Simulation summary

HSE12 run on WS2O (Cmme) (remark: doubtful: it relaxed to a cell whose proportions differ from the given one's by over 8%) finished: ΔE_mix vs. P4/nmm WO₃ and P4/nmm WS₃ = -13.48 meV/atom